According to r2SCAN molecular dynamics, the recoil ejection of Cu from the surface of initially bare Cu(111), then modified (added F: 6.1 per nm²) (kick along the outward normal to the Cu atom, which has 9 Cu-Cu and 1 Cu-F bonds to the surface and lies 1.44 Å below the highest atom, 0.66 nm² cell at 0 K, one trajectory after a recoil of 5.739 eV) (remark: may be off, as the trajectory didn't conserve energy well) has a force on copper directed back towards the surface at 14.01 fs of 2.07 eV/Å, a force on copper directed back towards the surface at 25.89 fs of 1.66 eV/Å, a force on copper directed back towards the surface at 41.42 fs of 1.17 eV/Å, a force on copper directed back towards the surface at 58.59 fs of 1.37 eV/Å, a force on copper directed back towards the surface at 74.61 fs of 1.42 eV/Å and a force on copper directed back towards the surface at 97.49 fs of 0.84 eV/Å.